Calculated properties

* Co3Ni2Si10 (C2/m): PET-OMat-S (machine-learned potential) arithmetic mean of the Voigt and Reuss shear moduli 54.50 GPa, aggregate Young's modulus Y (VRH) 146.5 GPa, ν (Hill average) 0.344, aggregate compressional wave velocity V_P 6.826 km/s, aggregate shear-wave velocity V_S 3.325 km/s, θ_D from the mean sound velocity 474.1 K
* Pb2SSe (R-3m): LDA arithmetic mean of the Voigt and Reuss shear moduli 33.89 GPa, aggregate Young's modulus Y (VRH) 86.21 GPa, elastic stiffness c11 106.5 GPa, elastic stiffness c12 32.67 GPa, elastic stiffness c13 50.08 GPa, elastic stiffness c33 87.99 GPa
* TiSiC2 (P63mc): PET-OMat-S+D3(BJ) (machine-learned potential) arithmetic mean of the Voigt and Reuss shear moduli 73.99 GPa, aggregate Young's modulus Y (VRH) 195.5 GPa, elastic stiffness c11 328.8 GPa, elastic stiffness c12 117.6 GPa, elastic stiffness c13 95.59 GPa, elastic stiffness c33 363.1 GPa
* LaB6 (Pm-3m), in the YB6 lattice: SevenNet-l3i5 (machine-learned potential) arithmetic mean of the Voigt and Reuss shear moduli 91.19 GPa, aggregate Young's modulus Y (VRH) 238.1 GPa, elastic stiffness c11 408.2 GPa, elastic stiffness c12 101.4 GPa, elastic stiffness c44 63.49 GPa, ν (Hill average) 0.305; vs experiment: unstrained LaB6 (Pm-3m): Young's modulus 402 GPa, C11 474 GPa (single crystal, 200 K, ultrasonic), C12 18 GPa (single crystal, 200 K, ultrasonic), C44 84 GPa (single crystal, 200 K, ultrasonic), Poisson's ratio 0.2
* CoCu5Sn6 (R-3): SevenNet-l3i5 (machine-learned potential) arithmetic mean of the Voigt and Reuss shear moduli 18.63 GPa, aggregate Young's modulus Y (VRH) 51.84 GPa, elastic stiffness c11 95.46 GPa, elastic stiffness c12 79.95 GPa, elastic stiffness c13 60.53 GPa, elastic stiffness c33 122.2 GPa
* Al3GaH12 (R-3m): r²SCAN arithmetic mean of the Voigt and Reuss shear moduli 33.98 GPa, aggregate Young's modulus Y (VRH) 78.19 GPa, elastic stiffness c11 85.03 GPa, elastic stiffness c12 14.80 GPa, elastic stiffness c13 10.68 GPa
* Mg3ZnO4 (Cmmm): MACE-MPA-0 (machine-learned potential) arithmetic mean of the Voigt and Reuss shear moduli 96.06 GPa, aggregate Young's modulus Y (VRH) 238.6 GPa, energy relative to the R-3m phase -4.54 meV/atom
* CTiO4 (F-43m): MACE-MPA-0 (machine-learned potential) arithmetic mean of the Voigt and Reuss shear moduli 25.83 GPa, aggregate Young's modulus Y (VRH) 72.69 GPa, elastic stiffness c11 152.6 GPa, elastic stiffness c12 119.6 GPa, elastic stiffness c44 34.85 GPa, ν (Hill average) 0.407
* Ir2Au2Ga3Sn3 (Pm): PET-MAD-S 1.6 (machine-learned potential) arithmetic mean of the Voigt and Reuss shear moduli 28.67 GPa, aggregate Young's modulus Y (VRH) 78.32 GPa
* CdZn3S4 (P-43m), in the CdZn3Se4 lattice: PET-MAD-S 1.6 (machine-learned potential) arithmetic mean of the Voigt and Reuss shear moduli 27.15 GPa, aggregate Young's modulus Y (VRH) 65.07 GPa, elastic stiffness c11 61.71 GPa, elastic stiffness c12 23.04 GPa, elastic stiffness c44 34.09 GPa
* InScO3 (R-3): MACE-MPA-0 (machine-learned potential) arithmetic mean of the Voigt and Reuss shear moduli 70.43 GPa, aggregate Young's modulus Y (VRH) 184.5 GPa, elastic stiffness c11 273.5 GPa, elastic stiffness c12 134.7 GPa, elastic stiffness c13 104.6 GPa, elastic stiffness c33 232.8 GPa
* Mo2RuN3 (Cmc21): MACE-MPA-0 (machine-learned potential) arithmetic mean of the Voigt and Reuss shear moduli 136.3 GPa, aggregate Young's modulus Y (VRH) 360.8 GPa, ν (Hill average) 0.324, aggregate compressional wave velocity V_P 7.445 km/s, aggregate shear-wave velocity V_S 3.799 km/s, θ_D from the mean sound velocity 591.8 K
* Al2AsSb (P3m1): PET-OMat-S+D3(BJ) (machine-learned potential) arithmetic mean of the Voigt and Reuss shear moduli 31.34 GPa, aggregate Young's modulus Y (VRH) 80.37 GPa, elastic stiffness c11 105.9 GPa, elastic stiffness c12 43.26 GPa, elastic stiffness c13 32.23 GPa, elastic stiffness c33 127.3 GPa
* WZ InP: PET-OMAD-S (machine-learned potential) arithmetic mean of the Voigt and Reuss shear moduli 29.91 GPa, aggregate Young's modulus Y (VRH) 77.56 GPa, elastic stiffness c11 106.0 GPa, elastic stiffness c12 48.17 GPa, elastic stiffness c13 36.09 GPa, elastic stiffness c33 119.3 GPa; vs experiment: InP (F-43m): shear modulus 34 GPa, Young's modulus 86 GPa
* InBSb2 (P3m1): PET-OMat-S (machine-learned potential) arithmetic mean of the Voigt and Reuss shear moduli 15.39 GPa, aggregate Young's modulus Y (VRH) 41.50 GPa, elastic stiffness c11 57.40 GPa, elastic stiffness c12 25.13 GPa, elastic stiffness c13 50.44 GPa, elastic stiffness c33 98.87 GPa
* Ta4Co7Ag (C2/m): EAM (force field) arithmetic mean of the Voigt and Reuss shear moduli 63.85 GPa, aggregate Young's modulus Y (VRH) 171.7 GPa, ν (Hill average) 0.345, aggregate compressional wave velocity V_P 4.628 km/s, aggregate shear-wave velocity V_S 2.254 km/s, θ_D from the mean sound velocity 315.1 K
* LaEuAl8 (Cmmm): PET-OMat-S (machine-learned potential) arithmetic mean of the Voigt and Reuss shear moduli 26.78 GPa, aggregate Young's modulus Y (VRH) 70.46 GPa
* RbBiTe2 (P63/mmc): PBEsol arithmetic mean of the Voigt and Reuss shear moduli 14.60 GPa, aggregate Young's modulus Y (VRH) 37.16 GPa, elastic stiffness c11 44.54 GPa, elastic stiffness c12 18.60 GPa, elastic stiffness c13 18.46 GPa
* BaSrPb2O6 (P4/mmm): MACE-MPA-0 (machine-learned potential) arithmetic mean of the Voigt and Reuss shear moduli 52.41 GPa, aggregate Young's modulus Y (VRH) 134.9 GPa, elastic stiffness c11 206.6 GPa, elastic stiffness c12 55.86 GPa, elastic stiffness c13 54.31 GPa, elastic stiffness c33 209.1 GPa
* Al4As3P (P-43m): PET-OMat-S+D3(BJ) (machine-learned potential) arithmetic mean of the Voigt and Reuss shear moduli 40.99 GPa, aggregate Young's modulus Y (VRH) 104.2 GPa, elastic stiffness c11 112.4 GPa, elastic stiffness c12 57.87 GPa, elastic stiffness c44 53.88 GPa, ν (Hill average) 0.272
* Sn3Si5 (R3m): PET-MAD-S 1.6 (machine-learned potential) arithmetic mean of the Voigt and Reuss shear moduli 35.05 GPa, aggregate Young's modulus Y (VRH) 88.92 GPa, elastic stiffness c11 115.5 GPa, elastic stiffness c12 42.11 GPa, elastic stiffness c13 33.78 GPa, elastic stiffness c33 126.3 GPa
* fcc Fe: SevenNet-0 (machine-learned potential) (remark: not the ground state) arithmetic mean of the Voigt and Reuss shear moduli 53.96 GPa, aggregate Young's modulus Y (VRH) 108.1 GPa, elastic stiffness c11 48.49 GPa, elastic stiffness c12 29.98 GPa, elastic stiffness c44 138.6 GPa, ν (Hill average) 0.002; vs experiment: Young's modulus 120 GPa (austenite (fcc), 1185 K, dynamic technique), C11 154 GPa (γ (fcc), single crystal, 1428 K, adiabatic, approximate), C12 122 GPa (γ (fcc), single crystal, 1428 K, adiabatic, approximate), C44 77 GPa (fcc, 1428 K); Fe (Im-3m): shear modulus 82 GPa (polycrystal, electrolytic), Poisson's ratio 0.28 (welded)
* CaTiO3 (Pm-3m), in the SrTiO3 lattice: MACE-MPA-0 (machine-learned potential) arithmetic mean of the Voigt and Reuss shear moduli 91.08 GPa, aggregate Young's modulus Y (VRH) 227.6 GPa, elastic stiffness c11 275.1 GPa, elastic stiffness c12 89.80 GPa, elastic stiffness c44 90.04 GPa; vs experiment: unstrained CaTiO3 (perovskite, Pnma): shear modulus 104 GPa
* CoZn2O3 (Cm): rigid-ion Morse (force field) arithmetic mean of the Voigt and Reuss shear moduli 36.10 GPa, aggregate Young's modulus Y (VRH) 99.71 GPa, ν (Hill average) 0.381, aggregate compressional wave velocity V_P 5.801 km/s, aggregate shear-wave velocity V_S 2.542 km/s, θ_D from the mean sound velocity 375.6 K
* Li2IBr (P4/mmm): r²SCAN arithmetic mean of the Voigt and Reuss shear moduli 15.54 GPa, aggregate Young's modulus Y (VRH) 38.29 GPa, elastic stiffness c11 45.85 GPa, elastic stiffness c12 10.30 GPa, elastic stiffness c13 14.73 GPa
* Ga2InP2Sb (P3m1): r²SCAN arithmetic mean of the Voigt and Reuss shear moduli 38.12 GPa, aggregate Young's modulus Y (VRH) 95.52 GPa, elastic stiffness c11 119.1 GPa, elastic stiffness c12 38.91 GPa, elastic stiffness c13 31.21 GPa, elastic stiffness c33 139.4 GPa
* SnHfO4 (Cmmm): PBEsol arithmetic mean of the Voigt and Reuss shear moduli 89.58 GPa, aggregate Young's modulus Y (VRH) 234.0 GPa
* Pb2HfTiO6 (P4mm): SevenNet-0 (machine-learned potential) arithmetic mean of the Voigt and Reuss shear moduli 43.05 GPa, aggregate Young's modulus Y (VRH) 112.9 GPa, energy relative to the Amm2 phase -10.39 meV/atom
* MoTaN2 (P-6m2): PET-MAD-S 1.6 (machine-learned potential) arithmetic mean of the Voigt and Reuss shear moduli 136.3 GPa, aggregate Young's modulus Y (VRH) 346.4 GPa, elastic stiffness c11 431.1 GPa, elastic stiffness c12 202.0 GPa, elastic stiffness c13 130.6 GPa, elastic stiffness c33 479.1 GPa
* ZrPCl (P3m1): PET-OMAD-S+D3(BJ) (machine-learned potential) arithmetic mean of the Voigt and Reuss shear moduli 23.64 GPa, aggregate Young's modulus Y (VRH) 58.41 GPa, elastic stiffness c11 107.2 GPa, elastic stiffness c12 27.45 GPa, elastic stiffness c13 10.97 GPa, elastic stiffness c33 48.19 GPa
* TaV3C4 (P-6m2): MACE-MPA-0 (machine-learned potential) arithmetic mean of the Voigt and Reuss shear moduli 55.01 GPa, aggregate Young's modulus Y (VRH) 152.5 GPa, elastic stiffness c11 258.8 GPa, elastic stiffness c12 232.1 GPa, elastic stiffness c13 125.5 GPa, elastic stiffness c33 566.8 GPa
* kappa-Fe3AlC (Pm-3m): PET-OMat-S (machine-learned potential) arithmetic mean of the Voigt and Reuss shear moduli 130.8 GPa, aggregate Young's modulus Y (VRH) 326.7 GPa, elastic stiffness c11 449.5 GPa, elastic stiffness c12 100.0 GPa, elastic stiffness c44 107.7 GPa, ν (Hill average) 0.248